Simulation summary

Task: estimate the HSE06 on r2SCAN+rVV10 geometries result for a freestanding Hf0.5Zr0.5O2 membrane with (001) faces and 6 cation layers, derived from the polar oIII polymorph (Pca2_1) (after uptake of 2 H2O on each of the two surfaces of a 26 Å² cell, polar axis [001], Hf and Zr occupying alternate planes, face polarity assigned from the original cut) (remark: not checked against measurements; the film left that phase as it relaxed, and what it became depends on the search; sensitive to the arrangement of H; the k-mesh can miss a band edge).
Answer: ionization potential of the positively poled surface 7.48 eV, E_vac − E_VBM at the negative polar surface 7.48 eV, electron affinity of the positive polar surface 2.02 eV, electron affinity (negative polarization face) 2.02 eV and theoretical energy gap (counting any surface states) 5.5 eV